At the DFT-r2SCAN level, monoclinic wolframite NbScO4 (gap: G0W0, wavelength: 589, thickness: 500) shows a calculated Kane energy EP of the lowest direct interband transition of 0.00 eV.

According to DFT-r2SCAN, SnCd8Hg3S12 (space group P1) (gap: HSE06, wavelength: 589, thickness: 500) has a calculated Kane energy EP of the lowest direct interband transition of 0.70 eV.

According to DFT-r2SCAN, β-TaON (gap: G0W0, wavelength: 589, thickness: 500) has a calculated Kane energy EP of the lowest direct interband transition of 0.45 eV.

According to DFT-r2SCAN, Sr3Ga2N4 (space group Pnna) (gap: HSE06, wavelength: 589, thickness: 500) has a calculated Kane energy EP of the lowest direct interband transition of 0.09 eV.

At the DFT-r2SCAN level, CdCu2O4 (space group I41/a) (gap: HSE06, wavelength: 589, thickness: 500) shows a calculated Kane energy EP of the lowest direct interband transition of 0.00 eV.

At the DFT-r2SCAN level, orthorhombic InAgS2 (gap: HSE06, wavelength: 589, thickness: 500) shows a calculated Kane energy EP of the lowest direct interband transition of 1.84 eV.